Calculated properties

compound, symmetry, case, functional, remark, surface energy per unit area [J m⁻²]
Ca3BN3(110) surface, "P4/mmm, no. 123", film thickness 12.6 Å, optB88-vdW, doubtful: it includes the strain energy of another functional's geometry, 0.87